First-principles data

At the DFT-PBEsol level, hexagonal Zr-In compound Zr₃In in P6₃/mmc shows an electrical resistivity at 300 K of 64.3 uOhm cm.
At the DFT (r2SCAN) level, tetragonal In in I4/mmm shows an electrical resistivity at 300 K of 10.7 uOhm cm. When it is measured, the resistivity is 8.75 μΩ cm (295 K, residual resistivity subtracted).
At the DFT (r2SCAN) level, trigonal Hf₂Zr₂CN₃ in P3̄m1 shows an electrical resistivity at 300 K of 24.6 uOhm cm.
At the DFT-PBEsol level, SrMgPd2 in R-3m shows an electrical resistivity at 300 K of 10.9 uOhm cm.
According to DFT (r2SCAN), orthorhombic ScTaB₂ (scandium tantalum boride) in Amm2 has an electrical resistivity at 300 K of 23.3 uOhm cm.
According to DFT-PBEsol, monoclinic Zr₂TiPtSi₄ (zirconium titanium platinum silicide) in Pm (remark: doubtful) has an electrical resistivity at 300 K of 89.2 uOhm cm.
According to DFT-PBEsol, Mo2N in Pnnm has an electrical resistivity at 300 K of 28.0 uOhm cm.
At the DFT-PBEsol level, rhombohedral Sr-Ni-Cu-Zn compound SrNiCuZn in R3m shows an electrical resistivity at 300 K of 12.1 uOhm cm.
At the DFT (r2SCAN) level, orthorhombic BaAuSi (barium gold silicide) in Pmma (keeping the SrAuSi lattice) shows an electrical resistivity at 300 K of 29.1 uOhm cm.
According to DFT (r2SCAN), cubic Mg-Sc-Au-Cu compound MgScAuCu in F4̄3m (keeping the MgScIrCu lattice) has an electrical resistivity at 300 K of 12.4 uOhm cm.
At the DFT-PBEsol level, HfVC in Pmn21 shows an electrical resistivity at 300 K of 47.9 uOhm cm.
At the DFT (r2SCAN) level, hexagonal TaVB₄ (tantalum vanadium boride) in P6/mmm ((1,1) superlattice) (remark: doubtful: two programs disagree under PBEsol) shows an electrical resistivity at 300 K of 11.0 uOhm cm.
According to DFT (r2SCAN), Y3Si2 in P4/mbm (on the lattice of Sc3Si2) has an electrical resistivity at 300 K of 87.9 uOhm cm.
At the DFT-PBEsol level, tetragonal ordered Hf₀.₅Ti₀.₅Ru in P4/mmm (keeping the HfRu₂In lattice) shows an electrical resistivity at 300 K of 7.7 uOhm cm.
According to DFT-PBEsol, tetragonal Pd-Au-Zn compound PdAu₂Zn in I4̄m2 has an electrical resistivity at 300 K of 4.6 uOhm cm.
At the DFT-PBEsol level, trigonal Ni-Ti-Al compound NiTiAl₂ in P3m1 shows an electrical resistivity at 300 K of 110.9 uOhm cm.